{"formula": "gas-phase dissociative ionization e⁻ + Ga(Me-amd) → Ga + Me-amd⁺ (rearranged) + 2 e⁻", "case": "Me-amd: N,N'-dimethylacetamidinato", "xc": "CCSD(T)//ωB97X-D3(BJ)", "remark": "not checked against measurements", "thermochemical reaction threshold ΔE(0 K) [eV]": 11.94}
{"formula": "the gas-phase ion-pair formation e⁻ + InBr2I → InBr2⁺ + I⁻ + e⁻", "xc": "CCSD(T)//ωB97X-D3(BJ)", "remark": "not checked against measurements", "thermochemical reaction threshold ΔE(0 K) [eV]": 7.44}